DFT results

the gas-phase reaction Sb(iPr)3 → SbH(iPr)2 + propene by r²SCAN-D4//PBE0-D3(BJ) (remark: not checked against measurements) -> heat of reaction at 298 K (ΔH, negative if exothermic) 91.6 kJ/mol
gas-phase reaction InMe2(NEt2) → InHMe2 + EtN=CHMe by ωB97M(2)//PBE0-D3(BJ) (remark: not checked against measurements) -> heat of reaction at 298 K (ΔH, negative if exothermic) 94.0 kJ/mol
the gas-phase reaction RuCp2 + H2O → RuCp(OH) + CpH by ωB97M-V//PBE0-D3(BJ) (remark: not checked against measurements) -> heat of reaction at 298 K (ΔH, negative if exothermic) 271.8 kJ/mol, G(products) − G(reactants) at 298 K and 1 bar 251 kJ/mol, G(products) − G(reactants) at 500 K and 1 bar 238 kJ/mol, G(products) − G(reactants) at 700 K and 1 bar 225 kJ/mol
addition reaction MoOCl4 + SiH2Cl2 → Mo(SiH2ClO)Cl5 in the gas phase by r²SCAN-D4//ωB97X-D3(BJ) (remark: not checked against measurements) -> heat of reaction ΔH at 298 K 30.9 kJ/mol
gas-phase reaction ZnMe(nPr) → ZnHMe + propene by ωB97M(2)//PBE0-D3(BJ) (remark: not checked against measurements) -> heat of reaction at 298 K (ΔH, negative if exothermic) 95.7 kJ/mol
gas-phase metathesis Si(CH3)3(N(CH3)2) + Zn(C2H5)2 → Si(CH2CH3)(CH3)2(N(CH3)2) + Zn(C2H5)(CH3) by r²SCAN-D4//ωB97X-D3(BJ) (remark: not checked against measurements) -> heat of reaction ΔH at 298 K -9.7 kJ/mol
gas-phase reaction HN(CH3)2 + SiCl(OSiH3)3 → HCl + Si(OSiH3)3(N(CH3)2), second reactant: a molecular model of a chloride; surface modeled: silica by r²SCAN-D4//ωB97X-D3(BJ) (remark: not checked against measurements) -> heat of reaction ΔH at 298 K 28.5 kJ/mol
gas-phase reaction Ru(EtCp)Me(CO)2 + NH3 → RuMe(NH2)(CO)2 + EtCpH by r²SCAN-D4//PBE0-D3(BJ) (remark: not checked against measurements) -> heat of reaction at 298 K (ΔH, negative if exothermic) 192.2 kJ/mol
the gas-phase reaction Al(CH3CH(CH3)O)(N(CH3)2)2 → Al(CH3CH(CH3)O)(N(CH3)2) + N(CH3)2 by RPBE//PBE0-D3(BJ) (remark: not checked against measurements) -> ΔH_rxn at 298 K 303.4 kJ/mol
gas-phase reaction SiHCl3 + HCOOH → SiCl3OCHO + H2 by ωB97M-V//ωB97X-D3(BJ) -> heat of reaction ΔH at 298 K -74.5 kJ/mol, Gibbs free energy of reaction at 100 °C and 1 bar -57.8 kJ/mol, Gibbs free energy of reaction at 200 °C and 1 bar -53.5 kJ/mol, Gibbs free energy of reaction at 300 °C and 1 bar -49.4 kJ/mol, Gibbs free energy of reaction at 400 °C and 1 bar -45.6 kJ/mol
reaction of Si(OCH3)4 with Si2H6 to form CH3OSi(OCH3)(SiH3)OCH3 and SiH3OCH3 in the gas phase by PW6B95-D3(BJ)//ωB97X-D3(BJ) (remark: not checked against measurements) -> heat of reaction ΔH at 298 K 45.6 kJ/mol
gas-phase reaction AlCl2(OiPr) → AlCl2(OH) + propene by PBE0-D3(BJ) (remark: not checked against measurements) -> heat of reaction at 298 K (ΔH, negative if exothermic) 67.9 kJ/mol, reaction entropy change at 298 K, 1 bar 181 J/(mol K)